Simulation summary

| formula | symmetry | case | functional | remark | result |
|---|---|---|---|---|---|
| orthorhombic GaAl6P3As4 | No. 44 | neutral Ga on the As site (GaAs) (site 4 of 4), 28-atom simulation cell | PBEsol | doubtful: the moment doesn't fit the electron count, so bands are partly filled on this k-mesh | computed ε(lowest unoccupied) − ε(highest occupied) 0.000 eV |
| In7AlP2Sb6 | Pm | - | r2SCAN+D3(BJ) | - | computed ε(lowest unoccupied) − ε(highest occupied) 0.000 eV |
| Hf2S3Se | P3m1 | As substituting for S (site 1 of 3), 1 in 12 | DSH | - | computed ε(lowest unoccupied) − ε(highest occupied) 0.000 eV |
| orthorhombic In3PAsSb | No. 25 | neutral Sb on the As site (SbAs) (site 1 of 2), 24-atom simulation cell | rSCAN | - | computed ε(lowest unoccupied) − ε(highest occupied) 0.121 eV |
| orthorhombic calcium vanadium oxide (CaV2O5) | No. 59 | vanadium-site In (In(V)), 1 in every 8 substituted | HSE03 | not the ground state | computed ε(lowest unoccupied) − ε(highest occupied) 1.566 eV; total magnetic moment per cell 6 μB; max. atomic spin moment ms 1.008 μB |
| triclinic CuCo2As2O8 | No. 2 | As-site Sb (SbAs), 1 in every 8 substituted | HSE06 | - | computed ε(lowest unoccupied) − ε(highest occupied) 2.666 eV; total magnetic moment per cell 28 μB; max. atomic spin moment ms 2.670 μB |
| orthorhombic hafnium palladium bismuth antimonide (Hf3Pd4Bi2Sb2) | No. 42 | neutral Sb monovacancy (VSb), 33-atom simulation cell | HSE06 | - | computed ε(lowest unoccupied) − ε(highest occupied) 0.000 eV |
| CuAu-ordered CuInS2 | - | S-site Si (SiS), 1 in every 16 substituted | r²SCAN | - | computed ε(lowest unoccupied) − ε(highest occupied) 0.000 eV |
| rhombohedral ordered In0.5Al0.5As0.5Sb0.5 | No. 160 | - | optB88-vdW | - | computed ε(lowest unoccupied) − ε(highest occupied) 0.074 eV |
| MgCoF5 | C2/c | neutral Co vacancy, 28-atom cell | r2SCAN0 | not the ground state | computed ε(lowest unoccupied) − ε(highest occupied) 0.372 eV; total magnetic moment per cell 15 μB; max. atomic spin moment ms 3.510 μB |
| cubic ZnTe | - | Zn-site W (WZn), 1 in every 16 substituted | HSE06 | - | computed ε(lowest unoccupied) − ε(highest occupied) 1.248 eV |
| melilite-type Ba2CuGe2O7 | - | O-site N (NO) (next to 2 Ge), 1 in every 28 substituted | HISS | - | computed ε(lowest unoccupied) − ε(highest occupied) 2.836 eV; total magnetic moment per cell 5 μB; max. atomic spin moment ms 0.810 μB |